Formula & Theory & Remark & Result \\
\hline
a-Si$_{4}$N$_{5}$H (ρ = 2.869 g/cm³) & r2SCAN+rVV10 & a learned potential made the glass & harmonic lattice specific heat C$_{V}$ at 100 K 0.162 J g⁻¹ K⁻¹; harmonic lattice specific heat C$_{V}$ at 150 K 0.321 J g⁻¹ K⁻¹; harmonic lattice specific heat C$_{V}$ at 200 K 0.473 J g⁻¹ K⁻¹; harmonic lattice specific heat C$_{V}$ at 250 K 0.609 J g⁻¹ K⁻¹; harmonic lattice specific heat C$_{V}$ at room temperature 0.724 J g⁻¹ K⁻¹; harmonic lattice specific heat C$_{V}$ at 400 K 0.899 J g⁻¹ K⁻¹ \\
a-AlTiLaO$_{x}$ (Al:Ti:La = 61:29:10) & r2SCAN+rVV10 & a learned potential made the glass & harmonic lattice specific heat C$_{V}$ at 100 K 0.209 J g⁻¹ K⁻¹; harmonic lattice specific heat C$_{V}$ at 150 K 0.350 J g⁻¹ K⁻¹; harmonic lattice specific heat C$_{V}$ at 200 K 0.471 J g⁻¹ K⁻¹; harmonic lattice specific heat C$_{V}$ at 250 K 0.567 J g⁻¹ K⁻¹; harmonic lattice specific heat C$_{V}$ at room temperature 0.641 J g⁻¹ K⁻¹; harmonic lattice specific heat C$_{V}$ at 400 K 0.740 J g⁻¹ K⁻¹ \\
a-Si-Ca-Zr-O-N (cation ratio Si:Ca:Zr = 68:25:7, N/(N+O) = 0.05) & r2SCAN+rVV10 & a learned potential made the glass & harmonic lattice specific heat C$_{V}$ at 100 K 0.262 J g⁻¹ K⁻¹; harmonic lattice specific heat C$_{V}$ at 150 K 0.405 J g⁻¹ K⁻¹; harmonic lattice specific heat C$_{V}$ at 200 K 0.520 J g⁻¹ K⁻¹; harmonic lattice specific heat C$_{V}$ at 250 K 0.614 J g⁻¹ K⁻¹; harmonic lattice specific heat C$_{V}$ at room temperature 0.690 J g⁻¹ K⁻¹; harmonic lattice specific heat C$_{V}$ at 400 K 0.802 J g⁻¹ K⁻¹ \\
a-Al-Si-Zr-B-O-N (cation ratio Al:Si:Zr:B = 43:38:10:9, N/(N+O) = 0.16) & r2SCAN+rVV10 & a learned potential made the glass & harmonic lattice specific heat C$_{V}$ at 100 K 0.223 J g⁻¹ K⁻¹; harmonic lattice specific heat C$_{V}$ at 150 K 0.371 J g⁻¹ K⁻¹; harmonic lattice specific heat C$_{V}$ at 200 K 0.501 J g⁻¹ K⁻¹; harmonic lattice specific heat C$_{V}$ at 250 K 0.609 J g⁻¹ K⁻¹; harmonic lattice specific heat C$_{V}$ at room temperature 0.697 J g⁻¹ K⁻¹; harmonic lattice specific heat C$_{V}$ at 400 K 0.826 J g⁻¹ K⁻¹ \\
Fe–Ni–B amorphous alloy (71 at.% Fe, 16 at.% Ni and 13 at.% B) & r²SCAN & a learned potential made the glass & harmonic lattice specific heat C$_{V}$ at 100 K 0.236 J g⁻¹ K⁻¹; harmonic lattice specific heat C$_{V}$ at 150 K 0.330 J g⁻¹ K⁻¹; harmonic lattice specific heat C$_{V}$ at 200 K 0.384 J g⁻¹ K⁻¹; harmonic lattice specific heat C$_{V}$ at 250 K 0.416 J g⁻¹ K⁻¹; harmonic lattice specific heat C$_{V}$ at room temperature 0.436 J g⁻¹ K⁻¹; harmonic lattice specific heat C$_{V}$ at 400 K 0.458 J g⁻¹ K⁻¹ \\
a-B:H (22 at.% H, ρ = 1.967 g/cm³) & r2SCAN+rVV10 & a learned potential made the glass; the alloy has partly unmixed & harmonic lattice specific heat C$_{V}$ at 100 K 0.171 J g⁻¹ K⁻¹; harmonic lattice specific heat C$_{V}$ at 150 K 0.404 J g⁻¹ K⁻¹; harmonic lattice specific heat C$_{V}$ at 200 K 0.686 J g⁻¹ K⁻¹; harmonic lattice specific heat C$_{V}$ at 250 K 0.971 J g⁻¹ K⁻¹; harmonic lattice specific heat C$_{V}$ at room temperature 1.23 J g⁻¹ K⁻¹; harmonic lattice specific heat C$_{V}$ at 400 K 1.64 J g⁻¹ K⁻¹ \\
Co–Zr–B–P amorphous alloy (56 at.% Co, 12 at.% Zr, 11 at.% B and 21 at.% P) & r²SCAN & a learned potential made the glass & harmonic lattice specific heat C$_{V}$ at 100 K 0.217 J g⁻¹ K⁻¹; harmonic lattice specific heat C$_{V}$ at 150 K 0.305 J g⁻¹ K⁻¹; harmonic lattice specific heat C$_{V}$ at 200 K 0.360 J g⁻¹ K⁻¹; harmonic lattice specific heat C$_{V}$ at 250 K 0.394 J g⁻¹ K⁻¹; harmonic lattice specific heat C$_{V}$ at room temperature 0.416 J g⁻¹ K⁻¹; harmonic lattice specific heat C$_{V}$ at 400 K 0.442 J g⁻¹ K⁻¹ \\
a-SnInZnZrO$_{x}$ (Sn:In:Zn:Zr = 36:28:18:18) & r2SCAN+rVV10 & a learned potential made the glass & harmonic lattice specific heat C$_{V}$ at 100 K 0.172 J g⁻¹ K⁻¹; harmonic lattice specific heat C$_{V}$ at 150 K 0.255 J g⁻¹ K⁻¹; harmonic lattice specific heat C$_{V}$ at 200 K 0.318 J g⁻¹ K⁻¹; harmonic lattice specific heat C$_{V}$ at 250 K 0.365 J g⁻¹ K⁻¹; harmonic lattice specific heat C$_{V}$ at room temperature 0.398 J g⁻¹ K⁻¹; harmonic lattice specific heat C$_{V}$ at 400 K 0.441 J g⁻¹ K⁻¹ \\
a-TiPbNbO$_{x}$ (Ti:Pb:Nb = 51:40:9) & r2SCAN+rVV10 & a learned potential made the glass & harmonic lattice specific heat C$_{V}$ at 100 K 0.173 J g⁻¹ K⁻¹; harmonic lattice specific heat C$_{V}$ at 150 K 0.242 J g⁻¹ K⁻¹; harmonic lattice specific heat C$_{V}$ at 200 K 0.295 J g⁻¹ K⁻¹; harmonic lattice specific heat C$_{V}$ at 250 K 0.334 J g⁻¹ K⁻¹; harmonic lattice specific heat C$_{V}$ at room temperature 0.362 J g⁻¹ K⁻¹; harmonic lattice specific heat C$_{V}$ at 400 K 0.398 J g⁻¹ K⁻¹ \\
a-C:H (42 at.% H, ρ = 1.526 g/cm³) & r2SCAN+rVV10 & a learned potential made the glass & harmonic lattice specific heat C$_{V}$ at 500 K 1.73 J g⁻¹ K⁻¹; harmonic lattice specific heat C$_{V}$ at 600 K 1.98 J g⁻¹ K⁻¹ \\
Zr–Nb amorphous alloy (78 at.% Zr and 22 at.% Nb) & r²SCAN & a learned potential made the glass & harmonic lattice specific heat C$_{V}$ at 500 K 0.269 J g⁻¹ K⁻¹; harmonic lattice specific heat C$_{V}$ at 600 K 0.270 J g⁻¹ K⁻¹ \\
Fe–Co–Nb amorphous alloy (53 at.% Fe, 36 at.% Co and 11 at.% Nb) & r²SCAN & a learned potential made the glass; some cells are partly ordered & harmonic lattice specific heat C$_{V}$ at 500 K 0.397 J g⁻¹ K⁻¹; harmonic lattice specific heat C$_{V}$ at 600 K 0.400 J g⁻¹ K⁻¹ \\